Computed values

pristine p(2×2)-reconstructed Ge(100) with buckled dimers, Ge atom (in Cl2Ge; bonded to 2 Cl, and to Ge of the surface) of reacted GeCl4 (split into Cl2Ge (on Ge) and 2 × Cl (on Ge)), θ = 0.78 nm⁻² by r²SCAN ΔSCF on r²SCAN+rVV10 geometries (remark: its lab check passed, but had no case like this; a 3p hole stands in for the 3d one; other products may be lower) -> initial-state contribution to the Ge 3d5/2 core-level shift relative to the substrate peak 0.90 eV
(CH3)3CNH2* dissociation into CH3C(CH2)(CH3)NH2* + H* on the Ru(0001) surface at an acac coverage of 2.5 nm⁻², 1.59 nm² cell, acac: acetylacetonate by r²SCAN+rVV10//rev-vdW-DF2 (remark: the same calculation in rev-vdW-DF2 missed its lab check on clean surfaces' barriers) -> activation barrier relative to the adsorbed reactant 0.52 eV
oxygen interstitial close to the amorphous HfO2/amorphous In2O3 interface, 2.3 Å from interface 2 in a-In2O3, coordinated by 1 In and 1 O in the +2 charge state and by 3 In in the -2 charge state by HSE (remark: one site in one model; a metastable level; the glass itself may hold the carrier; the defect moves or rebonds away from this site; not converged with the cell's size; its depth differs with its charge; this method missed its lab check; includes rebonding) -> vertical defect level above the valence band edge of amorphous In2O3, charge state -1 to -2 3.42 eV, E_relax after vertical transition (-1 → -2) 1.70 eV, vertical defect level above the valence band edge of amorphous In2O3, charge state -2 to -1 0.42 eV, E_relax after vertical transition (-2 → -1) 1.30 eV, configuration-coordinate difference ΔQ between the -1 and -2 charge states 7.2 amu^½ Å
monoclinic ZrO2 (P21/c), As on O's site, on the O site with 3 Zr neighbours at a mean 2.09 Å, net spin 0 μB at charge +7 and 1 μB at charge +6 by HSE (remark: it has rearranged away from the named sites; one charge is never the lowest (negative U); an unsure charge correction; such energies were too low in their lab check) -> vertical optical emission energy, conduction band to defect, charge +7 before capture 0.85 eV, vertical photoionisation energy for electron release from charge state +6 5.11 eV
rock-salt MgO, substitutional titanium impurity at the magnesium site next to a missing magnesium atom (Ti_Mg–v_Mg), charge +2, spin 1, about C2v symmetry, nucleus: Mg with 6 O at 2.06 to 2.13 Å, 2.13 Å from the atom with the most spin by PBEsol on HSE06 geometries (remark: HSE06, which gave the structure, may spread the hole too far) -> e²qQ/h for ²⁵Mg -0.71 MHz, spin-up minus spin-down electron count in the atom's Voronoi cell -0.006 electrons
gas-phase silylation reaction SiH3N(CH3)2 + Si2Cl6 → CH3N(CH3)SiH2SiCl3 + SiHCl3 by transition-state theory with Eckart tunneling on PBE0-D3(BJ)//ωB97X-D3(BJ) (remark: not checked against measurements) -> log10 k at 100 °C (high-pressure limit, k in cm³ molecule⁻¹ s⁻¹) -41.7, log10 k at 200 °C (high-pressure limit, k in cm³ molecule⁻¹ s⁻¹) -36.2, log10 k at 300 °C (high-pressure limit, k in cm³ molecule⁻¹ s⁻¹) -32.6, log10 k at 400 °C (high-pressure limit, k in cm³ molecule⁻¹ s⁻¹) -30.0
α-quartz SiO2, substitutional arsenic impurity at the silicon site next to a substitutional gallium impurity at the silicon site (As_Si–Ga_Si), charge -1, spin 1/2, about C1 symmetry, nucleus: O with 1 Si at 1.62 Å and 1 As at 1.88 Å, 1.88 Å from the atom with the most spin by DD-PBE0 on HSE06 geometries (remark: this charge is never the stable one; the sign means little, as η is near 1) -> electric quadrupole interaction constant eQV_zz/h of O-17 5.36 MHz
reactant complex of the gas-phase ligand exchange Ni(CH2CHCH2)Cp + Ga(CH3)3 → Ni(CH3)Cp + Ga(CH2CHCH2)(CH3)2, in the singlet electronic state by ωB97M-V//ωB97X-D3(BJ) (remark: not checked against measurements) -> H − H(separated reactants) at 298 K -26.2 kJ mol⁻¹
rutile SnO2 (P42/mnm), substitutional niobium impurity at the tin site next to a substitutional zinc impurity at the tin site (Nb_Sn–Zn_Sn), lowest-energy structure taken separately for each charge by HSE (remark: the supercell may bias an open shell's anisotropy; not checked against measurements) -> formation energy relative to the unstrained crystal at -1.5% hydrostatic volume strain, charge +1, Fermi energy at the valence band edge 19 meV, formation energy relative to the unstrained crystal at +1.5% hydrostatic volume strain, charge +1, Fermi energy at the valence band edge -30 meV, change in defect formation energy at -2% biaxial strain in the (001) plane for charge state +1, with the Fermi level at the VBM 35 meV, change in defect formation energy at +2% biaxial strain in the (001) plane for charge state +1, with the Fermi level at the VBM -92 meV, formation enthalpy change of the defect in charge state +1 with uniaxial loading along [100] to -1% strain, preferred orientation, Fermi energy at the valence-band edge -3 meV, formation enthalpy change of the defect in charge state +1 with uniaxial loading along [100] to +1% strain, preferred orientation, Fermi energy at the valence-band edge -16 meV
C atom replacing Si at the coincident-lattice interface between tetragonal MoSi2(110) and the N-terminated (000-1) face of wurtzite AlN, on the most loosely packed Si site, 0.71 nm²/solute, 4:9 matched surface cells, rotated 0.1°, AlN strained by -2.8%/-3.1% by r²SCAN (remark: not checked against measurements; an idealized interface, with no sites tried inside the AlN) -> energy of the segregated solute minus that of the solute on a substitutional site in bulk MoSi2 -1.23 eV
rutile TiO2 codoped with 2 La_Ti and 1 W_Ti per 16 f.u., minimum-energy configuration among those examined, no residual stress, sp. gr. P1, rutile parent-cell axes (a ≤ b) by r²SCAN+rVV10 (remark: not checked against measurements; the rutile cell is partly reconstructed; the rutile cell can't hold a distortion that may lower it) -> cell parameter a 4.744 Å, unit cell parameter b 4.749 Å, cell parameter along the c axis 3.113 Å, cell volume per formula unit 34.85 Å^3, maximum deviation of the cell angles from 90° 4.8 deg
orthorhombic Pca2_1 ZrO2:Mg (3.12% of cation sites) with compensating vacancies on 1.56% and additional uncompensated vacancies on 1.56% of the O sites, zero stress, single Zr31MgO62 SQS, single domain, axis 1 ∥ long axis, axis 3 ∥ P (fluorite reference) by LDA (remark: not checked against measurements) -> piezoelectric coefficient e33 -1.83 C/m², piezoelectric coefficient e31 -0.81 C/m², piezoelectric coefficient e32 -1.54 C/m², piezoelectric coefficient e15 -0.11 C/m², piezoelectric coefficient e24 0.83 C/m²